DFT results

## Si dangling bond back-bonded to three C atoms near the SiO2/4H-SiC(1-100) interface, 0.2 Å into the 4H-SiC from interface 1, total charge 0, reaction: Si• + H2 → Si-H + H
HISS results
remark: one path at one site in one model; a doubtful saddle; no saddle lies above both ends; the same calculation in HSE06 missed its lab check
ΔE_TS vs. DB⁰ + H2(g): 0.93 eV

## an N dangling bond (backed by two Si) near the interface of Si3N4 on the polar faces of Al0.25Ga0.75N, 1.8 Å into the amorphous Si3N4 from interface 2, the N face, (000-1), of Al0.25Ga0.75N against Si3N4, total charge 0, reaction: among the atoms of N• + H2, a step that breaks N-H and N-H and forms N-Si, N-H and Si-H
r2SCAN+rVV10 results
remark: one path at one site in one model; a more direct path may be much lower; not checked against measurements
ΔE_TS vs. DB⁰ + H2(g): 0.00 eV